DFT results

According to HSE06, a complex of tin substituting for hafnium and strontium substituting for hafnium (Sn_Hf–Sr_Hf) in monoclinic hafnia in P21/c, no. 14 (charge -1, spin 1/2, about C1 symmetry, nucleus: Hf with 7 O at 2.04 to 2.21 Å, 2.17 Å from the atom with the most spin) (remark: this charge is never the stable one; the isotropic part lacks core polarization) has an isotropic ¹⁷⁷Hf hyperfine coupling a of -9.62 MHz and an axial ¹⁷⁷Hf hyperfine coupling b (A∥ = a + 2b) of -0.50 MHz.